First-principles data

Q: What does PBE give for Ti2NbN3 (I4/mmm)?
A: The atomic volume is 10.0 Å³/atom.